First-principles data

## ludwigite-type Cu2GaO2(BO3)
r²SCANh results
computed smallest direct band-gap energy E_g,dir: 3.05 eV
calculated density: 5.59 g/cm3
energy above the lowest-energy combination of other phases: 13 meV/atom